First-principles data

r²SCAN+SOC predicts that I substituting for Se in Hf6PtSe2 [P31m] (1 in 12) has a density of states within about 0.4 eV of the Fermi level of 0.536 states/eV per atom.
hybrid DFT (HSE06) gives a (001) slab of Al$_8$Ir$_2$Rh (about 11 Å thick (on the ordered crystal's own axes), with Ga for the outermost Al) a density of states within about 0.2 eV of the Fermi level of 0.169 states/eV per atom.
DFT-PBEsol gives U2Ni12P7 [P-6] a density of states within about 0.4 eV of the Fermi level of 1.022 states/eV per atom and a largest spin moment on one atom of 1.521 μB.
PET-MAD-S 1.6 (machine-learned potential) predicts that BaSrSH2 [C2/m] has a transverse speed of sound in a polycrystal of 2.877 km/s and an elastic Debye temperature of 331.4 K.
DFT-PBEsol predicts that the (100) surface of Hf2N2Se [Immm] (12.4 Å film) has an ionization energy of 4.1 eV.
r²SCAN+rVV10 predicts that the point defect Ni$_{Pt}$ in Ga$_4$PtRu$_2$ [I4/mmm, No. 139] (1 in 4) has a substitution energy of 0.2 eV.
r²SCAN-L gives a neutral Zr vacancy (17-fold site) in Zr5Pb3O [P63/mcm] (36-atom cell) a density of states within about 0.4 eV of the Fermi level of 0.545 states/eV per atom.
hybrid DFT (HSE06) predicts that the (110) surface plane of CHf$_5$N$_4$ [I4/mmm, No. 139] (9.0 Å film) (remark: doubtful: it includes the strain energy of another functional's geometry) has a surface energy of 1.6 J/m².
mBEEF predicts that the point defect Pb$_{Ni}$ in HfNi$_2$Si$_2$ [I4/mmm, No. 139] (25% Pb) has a density of states within about 0.4 eV of the Fermi level of 0.342 states/eV per atom.
r²SCAN+SOC gives the (110) surface plane of AgInSn$_2$ [P4/mmm, No. 123] (9.3 Å film) a surface energy of 0.4 J/m².
LAK gives AsNa$_6$O$_{12}$Rb$_3$Sb$_2$ [I222, No. 23] (remark: doubtful: it includes the strain energy of another functional's geometry) an energy of mixing from RbNa2SbO4 and RbNa2AsO4 in the I-42m structure of 3.167 meV/atom.
DFT (r2SCAN) gives the point defect C$_{N}$ (site 4 of 7) in Hf$_4$N$_7$TiZr$_2$ [R3m, No. 160] (4.76% C) a lattice constant a of 3.194 Å, a lattice constant c of 54.70 Å, a mean distance from the doped site to its 6 nearest neighbours of 2.253 Å and a change in volume per atom of 0.407 %.
DFT-PBEsol predicts that Bi2SeO6 [Ccce] has a bulk modulus of 114 GPa.
DFT (r2SCAN) gives the point defect v$_{V}^{0}$ in Al$_2$TiV [P4/mmm, No. 123] (36-atom cell) a density of states within about 0.4 eV of the Fermi level of 0.698 states/eV per atom.
HISS gives a (110) slab of magnesium metagermanate (MgGeO$_3$) (about 8 Å thick) an ionization energy of 8.1 eV.
BLYP+U predicts that the (001) surface plane of thulium vanadate (TmVO$_4$) [I4$_1$/a, No. 88] (5.5 Å film) has a magnetic moment of 0.3 μB per atom.